Computed values

At the r²SCAN level, rhodium on the scandium site in L12 scandium trialuminide (remark: not checked against measurements) shows a relaxation volume of -4.1 Å³, a biaxial strain coefficient of the defect formation energy ((001) plane, tensile positive), lowest value over all orientations of 15 meV/%, a (dE_f/dε_∥)_max over orientations, (001) biaxial strain, tension positive of 85 meV/%, a strain derivative of the defect formation energy for uniaxial stress along [100] (tensile strain positive), minimum over defect orientations of -22 meV/% and a maximum ∂E_form/∂ε over orientations, uniaxial tension along [100] with lateral relaxation of 35 meV/%.

According to scalar-relativistic r²SCAN, a single gas-phase pair of neutral O and Mo atoms (sign convention: + for a positive Mo end, state: lowest found) has a dipole moment at R = 0.15 Å of 0.07 D, a dipole moment at R = 0.2 Å of 2.11 D, a dipole moment at R = 0.25 Å of 2.48 D, a dipole moment at R = 0.3 Å of 2.71 D, a dipole moment at R = 0.35 Å of 2.74 D and a dipole moment at R = 0.4 Å of 2.48 D.

According to r²SCAN+rVV10, Co_4 on TiN(111) with the next N plane completely substituted by F (lowest-energy flat-lying configuration) (remark: an idealized termination) has a shortest Co-Co bond length in the cluster of 2.28 Å, a shortest distance to a surface F atom of 2.15 Å, a sum of the Bader charges of the cluster atoms of 0.45 e, a net spin magnetisation of the cluster by Hirshfeld partitioning of 9.5 μB and an adhesion energy from a single-point free-cluster reference at the supported geometry (positive if bound) of 0.69 eV.

According to PBEsol ΔSCF on r²SCAN+rVV10 geometries, a Si atom (in C3H9O3Si; bonded to O and 2 C, and to O of the surface) of the adsorbed product of the step O-SiMe3* + O3 → O-SiMe2(OOOMe)* (earlier: SiMe3(NMe2) binds at O-H and loses NMe2 as HNMe2) on (101) surface of α-cristobalite SiO2 with a single-silanol density of 4.9 nm⁻² (adsorbed at a surface density of 0.61 × 10¹⁴ per cm²) (remark: not checked against measurements; the product may have lower forms) has a Si 2p3/2 CLS (reference: Si bonded to N and 3 C in SiMe3(NMe2) vapor) of 1.51 eV.

According to HSE, a Si dangling bond (backed by two Si and one O) near the interface of HfO2 on Si(001) (0.4 Å into the Si from interface 1, the upper (001) face of Si against HfO2, total charge +1, reaction: Si-H + H on an anion → bare Si + H2) (remark: one path at one site in one model; the end was held apart, and is no minimum; a doubtful saddle; no saddle lies above both ends; more than one step, with one saddle converged; this method missed its lab check) has a reverse barrier of 0.00 eV.

At the RPBE + transition-state theory with r²SCAN vibrations level, the rhodium vacancy in orthorhombic rhodium monosilicide (Pnma, No. 62) (remark: the same calculation in r2SCAN missed its lab check on diffusion in compounds; a lower path may exist) shows a log10 of the defect diffusion coefficient along the b axis in cm²/s at 300 °C of -22.3.

At the r²SCAN with HSE06 band edges level, antimony on the zirconium site in monoclinic hafnium zirconate (P21, No. 4) (atomically ordered alloy, each species in equilibrium with its pure elemental phase) (remark: not checked against measurements) shows a defect formation energy at mid-gap of 7.46 eV and a stable charge state q at midgap EF of 1 e.

According to optB88-vdW//rev-vdW-DF2, the reaction Mo(NH3)F6* → Mo(NH2)(HF)F5* on Mo/N-terminated β-Mo2N(001) (remark: this method puts whole depositions too far uphill) has an energy change of the surface reaction, each species adsorbed on its own of 0.89 eV.

At the ωB97M-V/SMD//B3LYP-D4 level, H3PO4-promoted Si–O hydrolysis in water of Si(OSiH3)2(CH3)-OSiH3 (a cluster model of low-k organosilicate glass) (3 additional explicit waters, etchant concentration 1 mol/L, direct mechanism with no adduct formation, alternative to the lowest-energy path located) (remark: this method missed its lab check) shows an overall free-energy barrier ΔG‡ (25 °C, largest climb from the reactants or any earlier minimum) of 107.0 kJ mol⁻¹.

At the r²SCAN level, an O atom (bonded to 3 Ga; 3.08 Å from the defect) at an O vacancy holding one H (charge -1; as H on metal; the missing O was bonded to 3 Ga; nearest metals Ga at 1.6 Å, Ga at 1.6 Å, Ga at 2.1 Å, Ga at 3.3 Å and Ga at 3.4 Å) in amorphous Ga2O3 (remark: such values missed their lab check; a learned potential made the glass; metals trap two of the electrons, and in HSE06 such forms are almost never as stable as charge +1; the sign means little, as η is near 1) shows a ¹⁷O NMR quadrupolar coupling parameter C_Q of -3.36 MHz and a ηQ of 0.90.

At the r²SCAN level, orthorhombic Au2Lu5Te2 (Cmce, No. 64) (r2SCAN-optimized geometry with lattice parameters b < c < a) (remark: without dispersion, so weakly bound layers or chains may lie too far apart) shows a ballistic-limit conductance per cross-sectional area, current crossing the (111) plane of 0.229 ×10¹⁵ S/m².

At the r²SCAN level, an O vacancy that has trapped two H in amorphous In–Ga–Zn oxide of composition In:Ga:Zn = 5:1:3 (Fermi level at Ec, μ referenced to ½E[O2] and ½E[H2]) (remark: a learned potential made the glass; not checked against measurements) shows a formation energy standard deviation among defect sites, charge +2 of 0.34 eV and a formation energy standard deviation among defect sites, charge 0 of 0.62 eV.